Calculations on cubic LaYCuZn (F4̄3m) with DFT (PBEsol) yield a density of states within about 0.2 eV of the Fermi level of 0.990 states/eV per atom, a mean Fermi velocity of 3.200 10⁵ m/s, a shear modulus (Hill average) of 27.01 GPa, a Young's modulus (Hill average) of 70.86 GPa, an elastic constant C11 of 89.90 GPa and an elastic constant C12 of 49.24 GPa.
With vdW-DF-cx, we obtain for rhombohedral GaAl₃BAs₅ (R3m) (-1.5% biaxial strain in the (0001) plane) a calculated band gap of 0.4 eV.
Calculations on trigonal SnPbSi (P3̄m1) with DFT (r2SCAN) yield a density of states within about 0.2 eV of the Fermi level of 0.180 states/eV per atom.
With vdW-DF3-opt2, we obtain for Y3Sc3CuSi2 (P-62m) a volume of 22 Å³ per atom.
With DFT (r2SCAN), we obtain for CrAl4 (Im-3m) a lattice constant a of 5.663 Å, a density of 2.925 g/cm³ and a mean distance to the nearest neighbour of 2.452 Å.
Calculations on tetragonal NbRh₂Hg (I4/mmm) (+2% biaxial strain in the (001) plane) with DFT (r2SCAN) yield a calculated band gap of 0.0 eV.
Calculations on trigonal Sc₂In₃Ga₃N₈ (P3m1) with DFT-LDA (remark: doubtful: it includes the strain energy of another functional's geometry) yield a formation energy of -0.8 eV per atom.
Calculations on monoclinic In₅GaAsPSb₄ (Cm) (+1% uniaxial strain along [100]) with DFT (PBEsol) yield an energy relative to the unstrained cell of 0.453 meV/atom and a uniaxial stress, positive in tension of 0.475 GPa.
With DFT (PBEsol), we obtain for cubic Nb₆RhAu (Pm3̄) a bulk modulus of 210 GPa.
With PET-MAD-S 1.6 (machine-learned potential), we obtain for rhombohedral Be₂CdZnSe₄ (R3m) a bulk modulus of 61 GPa.
Calculations on Cs2NaInH6 (Fm-3m) (at 1.5 GPa) with r2SCAN+D3(BJ)-ATM yield a lowest optical phonon at the zone centre (negative if imaginary) of 83.10 cm⁻¹, a mean electronic relative permittivity of 3.742, a long-wavelength refractive index (mean over directions) of 1.935 and a birefringence (extraordinary less ordinary index) of 0.000.
Calculations on Te2P2S (R-3m) (on the lattice of Te2As2S) with rVV10 (remark: doubtful: the gap is so narrow that the bands may be crossed or inverted) yield a calculated smallest direct gap of 0.357 eV.
Calculations on tetragonal Co₂HfSi₂ (I4/mmm) with HSE12s yield a calculated band gap of 0.0 eV.
With DFT-LDA, we obtain for rhombohedral La₂SeF₂Cl₂ (R3̄m) (+2.4% uniaxial strain along [1-100]) a calculated smallest direct gap of 2.467 eV.
Calculations on ZrHfAg (P4/nmm) (on the lattice of ZrTaAg) with hybrid DFT (HSE06) yield a calculated band gap of 0.0 eV.
With DFT (PBEsol), we obtain for FrInTe2 (P63/mmc) (on the lattice of FrLuTe2) a lowest optical phonon at the zone centre (negative if imaginary) of 24.25 cm⁻¹.